crystal & space group & system & theory & result \\
\hline
Hf₃SnO₈ (hafnium tin oxide) & P4̄m2 & at 4 GPa & PBEsol & hole mass (harmonic mean over directions) 1.522 m_e \\
InAgO (indium silver oxide) & Cmme & - & PBE & density 6.365 g/cm³; mean distance to the nearest neighbour 2.165 Å; lattice constant a 6.412 Å; lattice constant b 8.450 Å; lattice constant c 4.597 Å; mean distance from the Ag site to its 2 nearest neighbours 2.087 Å \\
GeSe & - & 2D slab, isotropic in-plane strain of +2.25% & PBE & electron affinity 4.72 eV \\
Fe-Co-Pd compound Fe₃Co₂Pd₂ & R3m & - & SevenNet-0 (machine-learned potential) & volume 13.2 Å³/atom \\